Simulation summary

PBEsol run on Ni7Fe3Mn2 (Fmmm), (001)-plane biaxial strain: +1%, cell clamped out of plane finished: N(E) within ~0.4 eV of E_F = 1.133 states/eV per atom, spin polarization near E_F = -8.39 %, largest local magnetic moment (spin contribution) = 2.839 μB, energy difference ΔE with respect to the unstrained lattice = 2.985 meV/atom, mean in-plane stress (negative in compression) = 4.440 GPa